First-principles data

| crystal | space group | system | functional | remark | formation energy [eV] |
|---|---|---|---|---|---|
| Ag3SbTe4 | C2/m, #12 | neutral missing Te atom (V_Te) (next to 5 Ag and 1 Sb), relative to the pure elements, supercell of 24 atoms | AM05 | doubtful: it includes the strain energy of another functional's geometry | 0.98 |
| GdPd2O4 | I41/a, #88 | neutral C in an interstitial position (C_i), relative to the pure elements, supercell of 28 atoms | SevenNet-l3i5 (machine-learned potential) | - | 1.19 |
| Y3Sc4InN8 | P-4m2, #115 | neutral missing N atom (V_N) (site 4 of 4), relative to the pure elements, supercell of 32 atoms | vdW-DF-C09 | doubtful: it includes the strain energy of another functional's geometry | 3.41 |
| SnSi7Ge8 | P-42m, #111 | neutral missing Si atom (V_Si) (site 4 of 4), relative to the pure elements, supercell of 32 atoms | vdW-DF | doubtful: it includes the strain energy of another functional's geometry | 1.62 |